Simulation summary

Ag1 Cd1 Sb3 (#107) / rVV10 / density of states within about 0.2 eV of the Fermi level: 0.468 states/eV per atom
C1 N2 Ti3 (#139) / WC / density of states within about 0.2 eV of the Fermi level: 0.345 states/eV per atom